Calculated properties

crystal & symmetry & case & theory & remark & result \\
\hline
In₃AgGa₄S₈ & P4/m & - & HSE06 & - & calculated bandgap 0.40 eV \\
YHfZn2 & P4/mmm & Li substituting for Zn, 1 in 16 & GAM & - & DOS within ~0.4 eV of EF 0.734 states/eV per atom \\
VHfTaC₃ & P3m1 & neutral Hf-site vacancy, simulation box of 24 atoms & r²SCAN & - & average outward relaxation of the first-neighbor shell around the defect 0.039 Å; largest host-atom relaxation distance 0.153 Å \\
Ni₂GaP & - & (010) film, thickness t ≈ 8 Å (ordered-cell indices), As substitution at the outermost P sites & PBEsol & - & vacuum work function 4.76 eV \\
MgNb₂S₄ & Pnnm & - & MACE-MPA-0 (machine-learned potential) & without LO-TO splitting & highest Γ-point phonon frequency 395 cm⁻¹ \\
AuCuF₆ (010) surface & P2₁/c & 5.5 Å thick film & HISS & - & E_vac − E_CBM 8.68 eV \\
Ga7AlP2As6 & R3m & Zn substituting for Ga (site 4 of 7), 1 in 21 & HSE06 & - & calculated width of the largest electronic gap close to EF 1.679 eV; calculated E_gap (HOMO-LUMO) 0.000 eV \\
U₂Ir₂Sn (100) surface & P4/mbm & 11.4 Å thick film & BEEF-vdW & - & vacuum work function 3.45 eV \\
Mo₂SSe₂Te & C2/m & - & r²SCAN & - & calculated bandgap 0.70 eV \\
Mg₂InAsN₄ & Pmn2₁ & - & PBEsol & - & average electron effective mass 0.19 m_0 \\
Zr₈N₇ & C2/m & substitutional O on the N site (site 4 of 4), substitution level 1/14 & BEEF-vdW & - & DOS within ~0.4 eV of EF 0.384 states/eV per atom \\
InSnSe₃ & P1̄ & neutral Sn self-interstitial, simulation box of 30 atoms & r²SCAN & doubtful: the average over energy may be far from the value at the Fermi level itself, and can even change the other way & DOS within ~0.4 eV of EF 0.181 states/eV per atom \\
Mg₂Ir₂Si & P4/mbm & - & HSE06 & doubtful: it includes the strain energy of another functional's geometry & ΔEf -0.66 eV atom⁻¹ \\
Sc7Rh2Se2 & Imm2 & (010) surface, 14.0 Å film & PBEsol & - & vacuum work function 3.88 eV \\
ZrTa₂N₄ & Cmcm & neutral Ta-on-Zr antisite defect, relative to the pure elements, supercell of 42 atoms & PBEsol & - & formation energy E_f 1.78 eV \\
ScFeAl₂ (110) surface & P4/mmm & 6.2 Å thick film & HSE06 & - & calculated bandgap 0.00 eV \\
Ti₃InN (010) surface & C2/m & 6.2 Å thick film & r²SCAN+SOC & - & vacuum work function 3.81 eV \\
CuTiGe & Pnma & As substituting for Ge, 25% As & SCAN & - & DOS within ~0.4 eV of EF 0.595 states/eV per atom \\
MgLa₂NbO₆ (112̄0) surface & R3̄ & 8.6 Å thick film & PBEsol+DMFT & - & long-time d-shell moment in the paramagnet (maximum over sites) 0.540 μ_B; maximum short-time (τ = 0) d-shell moment 1.430 μ_B; m*/m_band 1.645 \\
Cs2GeSe4 & P-1 & neutral Xe interstitial, 28-atom cell, from the pure elements & PET-OMAD-S+D3(BJ) (machine-learned potential) & - & formation energy E_f 1.69 eV \\
Y₃Pt₂Zn₉ & C2/m & neutral Pt-on-Zn antisite defect (5-fold site), simulation box of 28 atoms & HSE06 & - & DOS within ~0.4 eV of EF 0.390 states/eV per atom \\
Rh₂NiAl (110) surface & Fm3̄m & 6.2 Å thick film & PBEsol & - & DOS within ~0.2 eV of EF 1.216 states/eV per atom; spin polarisation in the vicinity of the Fermi level -11.74 %; largest on-site spin moment 0.668 μ_B \\
TiMo₃STe₇ & Pm & - & LDA & - & DOS within ~0.4 eV of EF 0.487 states/eV per atom \\
FrCdP & P4/nmm & (100) surface, 20.2 Å film & HSEsol+SOC & - & calculated lowest direct band-gap energy E_dir 0.657 eV \\
antifluorite lithium oxide & - & substitutional As on the O site, substitution level 1/16 & LDA & - & total spin magnetic moment of the cell 1 μ_B; largest on-site spin moment 0.412 μ_B \\
Ti₅VRh₆ (001) surface & Immm & 18.1 Å thick film & r²SCAN+D3(BJ) & - & vacuum work function 4.37 eV \\
L21 NbCo₂Al (110) surface & - & 8.3 Å thick film & HSE12s & - & calculated bandgap 0.00 eV \\
Ag₅Al₆ & C2/m & substitutional Cd on the Al site (next to 2 Ag and 10 Al), substitution level 1/18 & r²SCAN & doubtful & substitutional energy 0.61 eV \\
NaMgSO₄F & C2/c & neutral O-site vacancy (site 1 of 2), relative to the pure elements, supercell of 32 atoms & LAK & doubtful: it includes the strain energy of another functional's geometry & formation energy E_f 3.38 eV \\
Ni₄Si (110) surface & I4/m & 3.8 Å thick film & r²SCAN+rVV10 & - & vacuum work function 4.76 eV \\
MAX-phase Zr₂InN & - & substitutional Se on the N site, substitution level 1/8 & MACE-MPA-0 (machine-learned potential) & - & substitutional energy 3.07 eV \\
Ta₂NbWCo₂ & Fmm2 & - & MACE-MPA-0 (machine-learned potential) & - & volume 15.2 A^3/atom \\